DFT results

- hexagonal LiSr4BiTe3 (P63/mmc, no. 194): r2SCAN+rVV10 energy of formation -1.69 eV per atom
- tetragonal Sr8NiFe6RhO24 (P4/mmm, no. 123), neutral O-site vacancy: r²SCAN change of the net moment by a vacancy 0.94 μB